First-principles data

With HSE06, we obtain for NaAlSiO<sub>4</sub> (I-4, tetragonal) a formation energy of -2.9 eV/atom. In experiments on NaAlSiO4 (nepheline, P63), the formation enthalpy is -2092.1 kJ/mol (298.15 K).